[B3PW91] TiSi2C3 (P3m1): computed band gap = 2.4 eV